formula & symmetry & case & method & net magnetic moment [μB/atom] \\
\hline
IrCo2Pt & C2/m & -1% biaxial strain in the (001) plane & DFT (PBE) & 1.0 \\